Calculated properties

AlZn₂Au₄Y in R3̄m, No. 166 was studied in r²SCAN, where its bandwidth of hyperbolic dispersion equals 0.00 eV and its average interband dielectric loss factor ε″ over the 800–2500 nm band equals 47.
Within r²SCAN, AuIrSr₄ in P4/mmm, No. 123 is found to have a bandwidth of hyperbolic dispersion of 0.00 eV and an average interband dielectric loss factor ε″ over the 800–2500 nm band of 27.